First-principles data

| Formula | Space group | Theory | Mean density of states in a window of roughly ±0.4 eV centred on E<sub>F</sub> [states/eV per atom] |
|---|---|---|---|
| CrRu<sub>3</sub> | No. 44 | DFT-PBEsol | 0.957 |